First-principles data

1. ordered Sn0.5Ge0.5S2 (I-4, tetragonal), +1.6% uniaxial strain along [100]: PBE computed smallest direct gap 2.074 eV
2. bismuth iron oxide (BiFeO3) (R3c, rhombohedral): PBEsol (remark: not the ground state) net moment 0.64 μB/atom; vs experiment: BiFeO3 (perovskite): saturation moment per atom = 0.01 μB (in a saturating field, 5 K, weak ferromagnetism of canted antiferromagnet, epitaxial film, SQUID magnetometry)
3. Ca2ZnH6 (I4/mmm, tetragonal): PET-OMAD-S (machine-learned potential) (remark: without LO-TO splitting) top optical phonon 1391 cm-1
4. AlTaO4 (P-4m2), at 8 GPa: PBE change in volume -3.978 %